Calculated properties

Compound & Space group & System & Theory & Remark & Result \\
\hline
β-Si3N4 & - & substitutional Mg on the Si site next to substitutional Ti on the Si site, net spin 0 μB at charge -2 and 1 μB at charge -3 & r2SCAN & the pair isn't bound at some charges; such values missed their lab check & emission width at 0 K (hole capture at charge -3) 0.56 eV \\
carbon-depositing step CH3C* → CH3* + C* on mixed silicon/titanium-terminated Ti5Si3(0001) & - & - & harmonic transition-state theory on rev-vdW-DF2 & this method missed its lab check on barriers; the program warned about an electronic state; an adsorbed atom has sunk below the surface; the barrier may be far too high, as the top wasn't joined to the reactant; no saddle, as the path falls straight to the products & log10 of the backward rate constant in s⁻¹ (300 °C, per site at unit coverages) -20.5 \\
bare Ru(0001) & - & band of the rock of CH3 bonded to N (the highest in wavenumber of 3 such; one mode per cell) at the reacting site before the step NMe2* → MeN=CH2* + H* (earlier: NMe2 is adsorbed alone), 1.0 nm² cell & rev-vdW-DF2 & not checked against measurements & infrared intensity (per cell, field normal to the surface) 3.5 km/mol \\
reaction Ni(Me-amd)2(g) + Si2H6(g) → NiSi2(s) + 2 HMe-amd(g) + 2 H2(g) & - & HMe-amd: N,N'-dimethylacetamidine, Me-amd: N,N'-dimethylacetamidinate & CCSD(T) with measured sublimation enthalpies and rev-vdW-DF2's formation energy of the solid & - & reaction enthalpy at 298 K -2.63 eV \\
V2N & P-31m & dissolved Li, rich limits set by the pure elements or spontaneous vacancies, ignoring other compounds & RPBE on r²SCAN geometries & the same calculation in r2SCAN missed its lab check; this route is in doubt & equilibrium activation energy of diffusion by V vacancies, from its most stable site (V-rich) 4.89 eV; equilibrium activation energy of diffusion by V vacancies, from its most stable site (N-rich) 3.62 eV \\
HfZrO4 & Pc & substitutional N on the O site next to substitutional Sr on the Hf site, polar orthorhombic phase, Hf and Zr in alternate (001) planes, charge +2, spin 1/2, on the O site with 2 Hf and 1 Zr at a mean 2.11 Å, about C1 symmetry, nucleus: Zr with 7 O at 2.05 to 2.44 Å, 3.3 Å from the atom with the most spin & HSE06 & the isotropic part is numerically unsure by about 3 MHz; the isotropic part lacks core polarization & principal ⁹¹Zr hyperfine value (smallest in size) -12.1 MHz; principal ⁹¹Zr hyperfine value (middle in size) -12.3 MHz; principal ⁹¹Zr hyperfine value (largest in size) -18.4 MHz \\
zinc-blende CdTe & - & substitutional Os on the Cd site, net spin 0 μB at charge +2 and 1 μB at charge +1 & HISS + one-dimensional multiphonon theory with HSE06 coupling & such values missed their lab check badly, and real capture can be far faster & direct multiphonon capture cross-section at 300 K (hole capture at charge +1) 4.5e-16 cm² \\
ferroelectric orthorhombic HfO2 & - & substitutional Ti on the Hf site next to an interstitial H atom, charge +1, C1 symmetry, local vibrational mode: the highest of 3, mainly a stretch of O-H & r2SCAN & - & share of the mode's kinetic energy (on the defect's H) 0.94; share of the mode's kinetic energy (on an O 0.98 Å from the defect's H) 0.06 \\
reaction MoO2(acac)2(g) + 3 HCOOH(g) → Mo(s) + 2 CH2CCHC(CH2)OH(g) + 3 CO2(g) + 4 H2O(g) & - & acac: acetylacetonate & optB88-vdW//rev-vdW-DF2 & this method missed its lab check, putting depositions too far uphill & electronic reaction energy 5.59 eV; reaction free energy with each gas at 1 bar (200 °C) 1.72 eV; reaction free energy with each gas at 1 bar (300 °C) 0.97 eV; reaction free energy with each gas at 1 bar (400 °C) 0.22 eV \\
InGaZnO4 & P2/m & Li on Zn's site next to Li on Zn's site, with its cations ordered, net spin 0 μB at charge 0 and 1 μB at charge -1, in a metastable form at charge -1 & HISS & one vibration describes it poorly; from an extrapolated curve; such values missed their lab check & Huang Rhys factor (charge 0, from the geometry of charge -1) 40; Huang Rhys factor (charge -1, from the geometry of charge 0) 110 \\
amorphous indium gallium zinc oxide with an atomic ratio of In:Ga:Zn = 1:2:1 & - & In atom (bonded to 5 O at 2.05 to 2.46 Å), defect-free, quenched sample 5 & r2SCAN & such values missed their lab check, which had only other elements; a learned potential made the glass & quadrupole coupling C_Q of ¹¹⁵In 329 MHz; field-gradient asymmetry η 0.63 \\
the gas-phase ion-pair formation e⁻ + BCl2(hmds) → BCl2⁻ + hmds⁺ (rearranged) + e⁻ & - & hmds: bis(trimethylsilyl)amido & ωB97M-V//ωB97X-D3(BJ) & not checked against measurements & thermochemical threshold energy at 0 K 9.86 eV \\
BN & F-43m & Cr on B's site, net spin 4 μB at charge -1 and 5 μB at charge -2 & HISS & this method missed its lab check & transition level above valence band (-1/-2) 6.36 eV; transition level below conduction band (-1/-2) 0.29 eV \\
an O vacancy near the interface of orthorhombic Hf0.5Zr0.5O2(100) on amorphous SiO2 & - & 5.0 Å into the amorphous SiO2 from interface 1, total charge 0, reaction: Si-Si + HF → Si-F + H-Si & HISS & one path at one site in one model; may include a change elsewhere in the stack; not checked against measurements & forward barrier 1.53 eV; reverse barrier 3.21 eV; reaction energy (final less initial state) -1.68 eV \\
AbC BaC-stacked ZrSSe on SnS2, with ZrSSe ordered S-Zr-Se from the bottom & - & sites lettered from the bottom, anions in capitals, strained to a common lattice & optB86b-vdW & not checked against measurements & computed band gap 0.48 eV \\
clean β-Mo2N(001) surface & - & etch step *NH + HBr(g) → Br (on 3 Mo) + *NH-H (HBr splitting its H-Br bond; once the site has reacted with 1 HBr), 1.44 nm² cell & r²SCAN+rVV10 & r2SCAN+rVV10's magnetism here may be an artefact; the saddle covers only a later part of the step; the surface is metastable, as it has a lower form & N-H distance at the transition state (a bond that the reaction forms) 1.34 Å; Br-H distance at the transition state (a bond that the reaction breaks) 6.01 Å; lower bound on the transition state's imaginary frequency 1059 cm-1 \\
Ge(100)-(2×1), with one H on each dimer atom, after replacing 3.1 H per nm² by F & - & removal of one surface atom as GeF2(g), 1.28 nm² cell & HSE06//r²SCAN+rVV10 & not checked against measurements; an upper bound & removal energy (at the easiest site found, with any ligands taken from the surface) 3.61 eV \\
amorphous indium gallium zinc oxide with an atomic ratio of In:Ga:Zn = 4:1:1 & - & Ga atom (bonded to 4 O; 3.86 Å from the defect) at an O vacancy holding one H (charge +1; as H on metal; the missing O was bonded to 3 In; nearest metals In at 2.1 Å, In at 2.2 Å, In at 2.9 Å, In at 3.7 Å and In at 3.7 Å) & HSE06 on r²SCAN geometries & such values missed their lab check; a learned potential made the glass & quadrupole coupling C_Q of ⁷¹Ga 22.5 MHz \\
rutile TiO2 & - & substitutional Cr on the Ti site, charge -1, spin 3/2, about D2h symmetry, nucleus: O with 2 Ti at 1.91 Å and 1 Cr at 1.99 Å, 1.99 Å from the atom with the most spin, mean of 2 alike & HSE06 & - & principal ¹⁷O hyperfine value (smallest in size) 3.64 MHz; principal ¹⁷O hyperfine value (middle in size) 3.69 MHz; principal ¹⁷O hyperfine value (largest in size) 4.94 MHz; core-polarization part of the isotropic ¹⁷O hyperfine coupling -0.33 MHz \\
gaseous Ru(EtCp)Et(CO) & - & name: carbonyl(ethyl)(ethylcyclopentadienyl)ruthenium & binary-encounter-Bethe (BEB) theory on Hartree-Fock orbitals with an ωB97M-V threshold & not checked against measurements & total electron-impact ionization cross section at 8 eV 0.106 Å²; total electron-impact ionization cross section at 10 eV 0.987 Å²; total electron-impact ionization cross section at 12 eV 2.39 Å² \\
zinc-blende SiGe & F-43m & vacancy of Si next to interstitial H, an ordered alloy, net spin 1 μB at charge 0 and 2 μB at charge -1 & HSE06 & the spin is unsure & transition level above valence band (0/-1) 0.45 eV; transition level below conduction band (0/-1) 0.65 eV \\
initially bare 4H-SiC(11-20), after adsorbing 18.6 H per nm² & - & 1.07 nm² cell & r²SCAN+rVV10 & a rebuilt layer, which a real surface needn't reach; from a provisional projection & mean ICOHP of the intact back bonds to Si before the modification (surface C bonded to 1 H of the added atoms) -8.38 eV; mean ICOHP of the intact back bonds to Si after the modification (surface C bonded to 1 H of the added atoms) -7.27 eV \\
wurtzite GaN & - & substitutional Ca on the Ga site next to substitutional S on the N site, charge 0, atom: Ca with 4 N at 2.19 to 2.56 Å and 1 S at 2.53 Å, part of the defect & r2SCAN & - & Bader charge of Ca (ground state) 1.40 e \\
S-substituted amorphous Al2O3 (7.2 O/nm² replaced, initially bare surface) & - & 1.11 nm² cell & r²SCAN+rVV10 & a rebuilt layer, which a real surface needn't reach; one patch of a glass that a learned potential made & mean Bader charge before the modification (surface Al bonded to 1 S of the added atoms) 2.57 e; mean Bader charge after the modification (surface Al bonded to 1 S of the added atoms) 2.54 e; mean length of the intact back bonds to O before the modification (surface Al bonded to 1 S of the added atoms) 1.785 Å; mean length of the intact back bonds to O after the modification (surface Al bonded to 1 S of the added atoms) 1.783 Å \\
clean CoSi2(111) with the surface stacking sequence Si/Co/Si & - & I atom (in I3Ti; bonded to Ti, and to Co of the surface) of reacted TiI4 (split into I3Ti (on Co and Si) and I (on Co and Si)), coverage 0.91 per nm² & r²SCAN+rVV10 & other products may be lower & bond length I-Ti 2.84 Å; bond length I-Co (to the surface) 2.66 Å; height above the adsorbate-free surface's top heavy atom 2.2 Å \\
clean C54-TiSi2(001) & - & F atom (bonded to Ti of the surface) of reacted CF (split into C (on Si and Ti) and F (on Ti)), coverage 0.64 per nm² & r²SCAN on r²SCAN+rVV10 geometries & the thin slab distorts; the surface is metastable, as it has a lower form; other products may be lower & Bader charge of F (ground state) -0.68 e; Bader charge of F (with the core hole, counting its charge) -0.01 e; adsorbate's gain of Bader electrons with the core hole (which overstates the charge transfer) 0.33 \\
Si-I & - & substitutional Bi dopant next to a substitutional Sb dopant, net spin 0 μB at charge +2 and 1 μB at charge +1 & r2SCAN & the pair isn't bound at some charges; depends on the cell's size & mass-weighted displacement ΔQ between the charge states (+2/+1) 0.85 amu^½ Å; largest displacement of an atom between the charge states (+2/+1) 0.06 Å \\
amorphous indium gallium zinc oxide with an atomic ratio of In:Ga:Zn = 5:1:6 & - & Zn atom (bonded to 3 O; 3.15 Å from the defect) at an O vacancy with one H 2.7 Å away (charge -1; as H on metal; the missing O was bonded to 1 In, 1 Ga and 1 Zn; the metals nearest to the vacant site are Ga at 1.6 Å, Zn at 1.7 Å, In at 2.3 Å, Zn at 3.2 Å and Zn at 3.7 Å) & LAK on r²SCAN geometries & such values missed their lab check; a learned potential made the glass; it may ionize in a larger cell; metals trap two of the electrons, and in HSE06 such forms are almost never as stable as charge +1 & quadrupole coupling C_Q of ⁶⁷Zn 52.3 MHz \\
bare cubic TaN(100), distorted & - & C atom (bonded to 3 H and S) of intact adsorbed MeSH, coverage 0.65 per nm² & RPBE ΔSCF on r²SCAN+rVV10 geometries & its lab check passed, but had no case like this; the thin slab distorts; the surface is metastable, as it has a lower form; the slab is probably too thin, so it may be 0.4 eV off & core-level C 1s binding energy (from the Fermi level, calibrated to one measured line) 286.07 eV \\
bixbyite In2O3 & Ia-3 & Si on In's site next to Zn on In's site, charge +1, spin 1/2, on the In site with 6 O at a mean 2.19 Å and the In site with 6 O at a mean 2.19 Å, about C1 symmetry & r²SCAN on HSE06 geometries & a lower, rearranged state exists & net spin on all the In atoms -0.02 electrons; net spin on all the O atoms 1.03 electrons; net spin on all the Si atoms -0.01 electrons; net spin on all the Zn atoms 0.00 electrons \\
α-cristobalite SiO2(101) with 4.9 single silanols per nm² & - & band of the C-C stretch of CH3 bonded to C (mixed with the rock of CH3 bonded to C; the higher in wavenumber of 2 such; 2 modes per cell) at the reacting site after the step O-SiMe3* + [AlMe2(OiPr)]2 → O-Al2Me3(OiPr)2* + SiMe4 (earlier: SiMe3(NMe2) binds at O-H and loses NMe2 as HNMe2), 1.6 nm² cell & PBEsol & not checked against measurements; the product may have lower forms & infrared intensity (per cell, field normal to the surface) 8.1 km/mol \\
pristine (0001) facet of hexagonal-phase La2O3 & - & O atom (bonded to C; O-C 1.14 Å) of intact adsorbed Mo(CO)6, coverage 0.83 per nm² & r²SCAN+rVV10 & a bond of the surface opens & height above the adsorbate-free surface's top heavy atom 5.2 Å \\